DFT results

In experiments on Si0.8C0.2 (alloy, amorphous), the band gap is 2.0 eV (film, plasma-deposited from SiH4 and C2H4). HSE06 predicts that a (11-20)-oriented surface of rhombohedral Si4C (R-3m, no. 166) (7.0 Å film) has a calculated band gap E_g of 0.00 eV.
r2SCAN gives trigonal Co3SiGe2 (P-3m1, no. 164) a calculated band gap E_g of 0.00 eV.